Computed values

## tetragonal Sn2TlMg2As5 (space group P-4)
r2SCAN+rVV10 results
V/N: 28 Å3/atom